DFT (r2SCAN) gives the neutral S self-interstitial in MgZn2S3 (space group I-4m2) (30-atom supercell, referenced to the pure elements) a defect formation enthalpy ΔHf of 1.47 eV.